Computed values

Crystal & Case & Method & Remark & Result \\
\hline
clean (110)-oriented RuAl surface & Cl atom (bonded to Sn, and to Ru of the surface; Cl-Sn 2.73 Å, Cl-surface Ru 2.48 Å) of intact adsorbed SnCl4, at a coverage of 1.00/nm² & r2SCAN ΔSCF on r2SCAN+rVV10 geometries & its lab check passed, but had no case like this; partly dissociated, with a bond stretched by over 18%; at best metastable, as a reacted form is lower & Cl 2p3/2 core-electron binding energy (CEBE) from EF on a scale anchored to one measured line 197.91 eV \\
p(2×1)-O/Mo(110) (0.5 ML, threefold hollow) & C atom (bonded to 3 H and Si; one of 3 alike) of intact adsorbed SiMe3(OMe), at a coverage of 0.89/nm² & r2SCAN on r2SCAN+rVV10 geometries & at best metastable, as a reacted form is lower & initial-state Bader charge of C (no core hole) -0.81 e; Bader charge of C with the core hole (hole charge included) -1.48 e; core-hole-induced increase in the adsorbate's Bader electron count (overestimates CT) 0.23; max–min spread in initial-state C 1s chemical shifts among like atoms 0.07 eV \\
Al2O3 (amorphous, bare surface) & Cl atom (bonded to Al, and to Al of the surface) of intact adsorbed AlMe2Cl, at a coverage of 0.90/nm² & PBEsol ΔSCF on r2SCAN+rVV10 geometries & its lab check passed, but had no case like this; one small patch, and a learned potential made the glass; at best metastable, as a reacted form is lower & Cl 2p3/2 XPS binding energy referred to the vacuum level of the surface before adsorption and calibrated to a single measured peak 205.40 eV \\
hydroxylated monoclinic HfO2 (-111) facet with 2.3 terminal OH and 2.3 μ-OH groups per nm² & surface Hf atom (bonded to 6 O, and to O of the adsorbate; 2.0 Å below the adsorbate-free surface's top heavy atom) beside intact adsorbed hexafluoroacetylacetone (enol), at a coverage of 0.76/nm² & r2SCAN ΔSCF on r2SCAN+rVV10 geometries & its lab check passed, but had no case like this; its calibration, in a metal, may not carry over; at best metastable, as a reacted form is lower; a bond of the surface opens; less sure for a transition metal in a compound & Hf 4f7/2 XPS binding energy referred to the vacuum level of the surface before adsorption and calibrated to a single measured peak 21.39 eV \\
migration of the N atom deeper into NiSi2 at its Si-terminated (111) surface & 2.0 N nm⁻², initial state: lowest-energy site ≤ 2.58 Å deep, final state: lowest-energy site 2.58–5.16 Å deep & BEEF-vdW + harmonic transition-state theory on rescaled rev-vdW-DF2 geometries and vibrations & not checked against measurements; a whole plane shifted sideways, so it may depend on the slab's size & log₁₀[k(200 °C)/s⁻¹] 6.0; log₁₀[k(300 °C)/s⁻¹] 7.2; log₁₀[k(400 °C)/s⁻¹] 8.1 \\
amorphous indium gallium zinc oxide with an atomic ratio of In:Ga:Zn = 5:1:6 & In atom (with a share of the trapped electrons; neighbours O at 2.15, 2.17 and 2.18 Å; nearest metal Zn at 2.67 Å; 4.34 Å from the defect) at interstitial H (charge -1; as a hydroxyl; nearest metals In at 2.6 Å, In at 2.7 Å, In at 2.7 Å, Zn at 2.8 Å and Ga at 2.9 Å) & LAK on r2SCAN geometries & such values missed their lab check, which had only other elements; a learned potential made the glass; metals trap two of the electrons, and in HSE06 such forms are almost never as stable as charge +1; includes a lasting rearrangement of the glass & ¹¹⁵In quadrupolar coupling constant C_Q 374 MHz; EFG asymmetry parameter η 0.86 \\
gas-phase reaction SbMe → Sb + Me & - & a collision-limit estimate on r2SCAN-D4//PBE0-D3(BJ) & not checked against measurements & log₁₀ of the upper-bound high-pressure-limit rate coefficient in s⁻¹ at 200 °C -5.9; log₁₀ of the upper-bound high-pressure-limit rate coefficient in s⁻¹ at 300 °C -2.1; log₁₀ of the upper-bound high-pressure-limit rate coefficient in s⁻¹ at 400 °C 0.6 \\
reaction 3/2 Zn(C2H5)2(g) + 1/2 [RhCl3]2(g) → Rh(s) + 3/2 ZnCl2(g) + 3/2 C2H4(g) + 3/2 C2H6(g) & - & RPBE//rev-vdW-DF2 & this method missed its lab check, putting depositions too far uphill & ΔEel for the reaction -3.96 eV; ΔrG at 200 °C, pi = 1 bar for every gas -5.46 eV; ΔrG at 300 °C, pi = 1 bar for every gas -5.75 eV; ΔrG at 400 °C, pi = 1 bar for every gas -6.03 eV \\